Computed values

When IrPtGe2 [P21/m, #11] is calculated with r2SCAN meta-GGA, the density is 13.86 g/cm³, the energy above competing phases is -22 meV/atom, the cohesive energy is 5.60 eV/atom and the states at Fermi level is 0.14 per eV per atom.
When KNaSi2 [I41/acd, #142] is calculated with HSE06 hybrid DFT, the calculated least direct gap is 1.55 eV.
We ran r2SCAN+rVV10 on CuAlTe2 [P-42m, #111] and found that its density is 5.43 g/cm³, its energy above competing phases is 65 meV/atom and its cohesive energy is 3.55 eV/atom. In the lab, CuAlTe2 (chalcopyrite, I-42d) shows a density of 5.5 g/cm³.
When a (100)-oriented MgAlHf2N4 surface [P4/mmm, #123] is calculated with r2SCAN meta-GGA, the surface energy is 1.4 J/m2.
When Zr10NiSnSb4 [I422] is calculated with r2SCAN meta-GGA, the bulk modulus is 119 GPa.
We ran r2SCAN+rVV10 on KYCdSeS2 [R3m, #160] and found that its bulk modulus is 48 GPa.
When BaAu2O4 [I41/a] is calculated with HSE06 hybrid DFT, the calculated least direct gap is 3.19 eV, the calculated band gap with spin-orbit coupling is 3.09 eV, the density is 9.23 g/cm³ and the energy above competing phases is -183 meV/atom.
When RhCu7Al6 [R3m, #160] is calculated with r2SCAN meta-GGA, the density is 6.61 g/cm³, the energy above competing phases is 30 meV/atom, the cohesive energy is 4.23 eV/atom and the states at Fermi level is 0.23 per eV per atom.
We ran r2SCAN meta-GGA on Ga3Mo6N4 [P-6m2, #187] and found that its bulk modulus is 249 GPa.
We ran r2SCAN meta-GGA on Ba3(O2)4 [Pmma, #51] and found that its net moment is 0.0 μB/atom.
We ran r2SCAN meta-GGA on PdBi3 [R-3m] and found that its shear modulus is 7 GPa and its Young's modulus is 19 GPa.
We ran the study of adsorption in HSE06+D4 (starting from r2SCAN+rVV10's structures) on a (100)-oriented Mg3Rh2Cu2CdSb4 surface [Pm, #6] and found that its adsorption energy of H by HSE06+D4 is -0.33 eV.
When CdBeTe2 [P-4m2, #115] is calculated with r2SCAN+rVV10, the energy of formation is -0.4 eV/atom.
When a (201)-oriented PtGeSe surface [P213, #198] is calculated with r2SCAN meta-GGA, the surface energy is 1.2 J/m2.
When InAl3Sb4 [P-4m2] is calculated with r2SCAN+rVV10, the volume is 30 Å³/atom.
When Heusler Rh2MnAl is calculated with r2SCAN meta-GGA, the energy of formation is -0.8 eV/atom.
We ran r2SCAN+rVV10 on CsRbSc2O4 [P4mm] and found that its bulk modulus is 61 GPa.
We ran r2SCAN meta-GGA on WAs2 [C2/m, #12] and found that its volume is 17 Å³/atom.
We ran r2SCAN meta-GGA on CsIr3O6 [P63/mmc, #194] (no spin) and found that its energy of formation is -0.7 eV/atom.
We ran r2SCAN meta-GGA on LiTl2In3F12 [R-3m, #166] and found that its volume is 18 Å³/atom.
We ran r2SCAN meta-GGA on the (011) surface of YIr3B [Pc] and found that its adsorption energy of whole N2 in r2SCAN is -1.40 eV.
When a neutral missing iridium atom (VIr) in half-Heusler NbIrSn is calculated with r2SCAN meta-GGA, the change of the net moment by a vacancy is 0.00 μB.
We ran r2SCAN+U+rVV10 on NaNi2AlO6 [Pmm2, #25] and found that its net moment is 0.0 μB/atom.
When BeAl2B2 [Cmmm] is calculated with r2SCAN meta-GGA, the net moment is 0.0 μB/atom.
We ran r2SCAN+U+rVV10 on Ni(BF4)F [P4/n, #85] and found that its net moment is 0.0 μB/atom.
When Hf3Pb2C2 [P-3m1, #164] is calculated with r2SCAN meta-GGA, the density is 12.23 g/cm³, the energy above competing phases is 66 meV/atom, the cohesive energy is 6.39 eV/atom and the states at Fermi level is 0.61 per eV per atom.
We ran r2SCAN+rVV10 on Sr5N3 [Cmcm, #63] and found that its density is 3.86 g/cm³, its energy above competing phases is 65 meV/atom, its cohesive energy is 3.68 eV/atom and its states at Fermi level is 0.24 per eV per atom.
We ran r2SCAN+rVV10 on Be3TeSe2 [Cmc21, #36] and found that its density is 4.61 g/cm³, its energy above competing phases is 31 meV/atom and its cohesive energy is 4.01 eV/atom.
When NaBiF6 [R-3] is calculated with HSE06 hybrid DFT, the calculated least direct gap is 5.59 eV, the calculated band gap with spin-orbit coupling is 5.62 eV, the density is 3.85 g/cm³ and the energy above competing phases is -107 meV/atom.
When LaMoN3 [C2/c, #15] is calculated with HSE06 hybrid DFT, the calculated band gap is 3.1 eV.
We ran r2SCAN meta-GGA on Pd12Cu3Ge4 [I-43d] and found that its volume is 14 Å³/atom.
When TaRuAs [F-43m, #216] is calculated with r2SCAN meta-GGA, the volume is 17 Å³/atom.